First-principles data

AlCl3 adsorbed on freestanding monolayer h-BN, coverage 0.74 per nm², intact by r2SCAN+rVV10 (remark: not checked against measurements; counts from the monomer, though the vapour can be largely dimers) → E_ad (negative values indicate attraction to the surface) -0.82 eV
MeNH2 adsorbed on α-cristobalite SiO2(101) with 4.9 single silanols per nm², coverage 0.61 per nm², intact by CCSD(T)-corrected RPA+rSE//r2SCAN+rVV10 (remark: this method missed its lab check) → E_ad (negative values indicate attraction to the surface) -0.79 eV
NH3 adsorbed on chlorinated α-Al2O3(0001), with 5.1 terminal Cl and 5.1 bridging OH per nm², coverage 0.73 per nm², intact by rev-vdW-DF2//r2SCAN+rVV10 (remark: not checked against measurements; at best metastable, as a reacted form is lower in r2SCAN+rVV10) → E_ad (negative values indicate attraction to the surface) -0.93 eV
H2S on F- and NH-terminated β-Si3N4(0001) (6.0 and 6.0 per nm², respectively), coverage 0.67 per nm², intact by RPA+rSE@PBEsol//r2SCAN+rVV10 (remark: not checked against measurements) → E_ad (negative values indicate attraction to the surface) -0.28 eV
Hf(MeCp)2Me(OMe) adsorbed on Si(100)-(2×1), with one H on each dimer atom, coverage 0.42 per nm², intact by ωB97M-V//r2SCAN+rVV10 (remark: not checked against measurements) → E_ad (negative values indicate attraction to the surface) -0.80 eV
Mo(PhEt)2 adsorbed on Mo(111), PhEt: ethylbenzene by optB88-vdW//rev-vdW-DF2 (remark: the same calculation in rev-vdW-DF2 missed its lab check; some starts fell apart, so it may be short-lived) → adsorption energy, with more negative values meaning stronger binding -2.11 eV, formation energy referenced to solid Mo and gas-phase CH4 and H2 14.15 eV
CH3OH on F-precovered Ir(111) (11.6 F/nm²), 1.03 nm² cell by rev-vdW-DF2 (remark: this method missed its lab check on clean surfaces) → adsorption energy, with more negative values meaning stronger binding -1.94 eV, adsorption energy relative to that on the clean surface (positive = destabilized) -1.23 eV
octafluorocyclobutane adsorbed on fluorinated monoclinic HfO2(-111), with 18.3 F per nm², coverage 0.76 per nm², intact by RPBE-D3//r2SCAN+rVV10 (remark: not checked against measurements; the surface is metastable, as it has a lower form) → E_ad (negative values indicate attraction to the surface) -0.13 eV
surface-bound CO on aluminum-terminated Al3Ta(110) by r2SCAN+rVV10//rev-vdW-DF2 (remark: the same calculation in rev-vdW-DF2 missed its lab check) → adsorption energy, with more negative values meaning stronger binding -0.94 eV, formation energy referenced to gas-phase CH4, H2O and H2 2.13 eV
Hf(NEtMe)4 adsorbed on Ru(0001), with a full layer of H in fcc hollows, coverage 0.63 per nm², intact by r2SCAN+rVV10 (remark: not checked against measurements; at best metastable, as a reacted form is lower in r2SCAN+rVV10) → E_ad (negative values indicate attraction to the surface) -1.17 eV
Br/MoSi2(112) (adatom, Si-terminated tetragonal substrate, preadsorbed Si at 7.3 nm⁻²), 1.24 nm² cell by r2SCAN+rVV10//rev-vdW-DF2 (remark: the same calculation in rev-vdW-DF2 missed its lab check on clean surfaces; the surface itself rearranges; the layer rearranges into a lower form than its reference; the search may have missed a lower arrangement of the layer) → adsorption energy, with more negative values meaning stronger binding -3.28 eV, adsorption energy relative to that on the clean surface (positive = destabilized) 0.09 eV
MgCp2 adsorbed on a free monolayer of WSe2, coverage 0.66 per nm², intact by r2SCAN+rVV10 (remark: not checked against measurements) → E_ad (negative values indicate attraction to the surface) -0.51 eV
Ni(PF3)4/δ-Ni2Si(100) (Ni-terminated, axes b < a < c) by optB88-vdW//rev-vdW-DF2 (remark: the same calculation in rev-vdW-DF2 missed its lab check; some starts fell apart, so it may be short-lived) → adsorption energy, with more negative values meaning stronger binding -0.80 eV, E_f (vs. Ni(s), HF(g), PH3(g), H2(g)) -8.85 eV
clean TiN(100) with adsorbed BH3, coverage 0.86 per nm², intact by vdW-DF2 (remark: the same calculation in r2SCAN+rVV10 missed its lab check; counts from the monomer, though the vapour can be largely dimers) → E_ad (negative values indicate attraction to the surface) -1.75 eV
AlCl2F/RhAl(110) with mixed Al/Rh termination by r2SCAN+rVV10//rev-vdW-DF2 (remark: the same calculation in rev-vdW-DF2 missed its lab check; some starts fell apart, so it may be short-lived) → adsorption energy, with more negative values meaning stronger binding -2.30 eV, E_f (vs. Al(s), HCl(g), HF(g), H2(g)) -5.65 eV
H2O on the bare copper (100) surface, coverage 0.99 per nm², intact by RPA@PBEsol//r2SCAN+rVV10 (remark: this method missed its lab check) → E_ad (negative values indicate attraction to the surface) -0.24 eV
Si2Cl6 adsorbed on the hydroxylated monoclinic ZrO2 (-111) surface (4.5 bridging OH/nm²), coverage 0.75 per nm², intact by ωB97M-V//r2SCAN+rVV10 (remark: not checked against measurements; partly dissociated, with a bond stretched by over 18%; a bond of the surface opens) → E_ad (negative values indicate attraction to the surface) -2.71 eV